{"formula": "am-InGaZnO4 with a surface OH concentration of 6.9 per nm²", "case": "surface Zn atom (bonded to 5 O; 1.3 Å below the adsorbate-free surface's top heavy atom) beside the adsorbed product of the step O-H* + O-GaMe2* → (O)2GaMe* + CH4 (earlier: GaMe3 binds at O-H and loses Me as CH4), areal coverage of 0.86 per square nanometer", "xc": "HSE06 ΔSCF on r²SCAN+rVV10 geometries", "remark": "its lab check passed, but had no case like this; one small patch, and a learned potential made the glass; the surface is metastable, as it has a lower form; the product may have lower forms", "Zn 2p3/2 binding energy shift relative to the substrate peak [eV]": 0.20}
{"formula": "dried a-SiO2 with strained, exposed Si sites and 1.4 free OH/nm²", "case": "reaction GeH4 → GeH3* + H* (opening one of the surface's Si-O bonds), cell footprint 1.45 nm²", "xc": "r²SCAN+rVV10", "remark": "one patch of a glass that a learned potential made; the slab has a lower form", "Ge–O separation at the saddle point for the bond that forms [Å]": 2.18, "H–Si separation at the saddle point for the bond that forms [Å]": 1.57, "d_TS(Ge–H) of the bond cleaved in the reaction [Å]": 1.83, "d_TS(O–Si) of the bond cleaved in the reaction [Å]": 1.88, "lower limit of the transition-state imaginary frequency [cm-1]": 203, "zero-point vibrational energy (ZPVE) correction to the transition-state energy vs separated reactants [eV]": 0.07}